Simulation summary

Cs$_2$Te$_2$ (Pbam)
functional: r2SCAN+rVV10
net magnetization: 0.0 Bohr magnetons per atom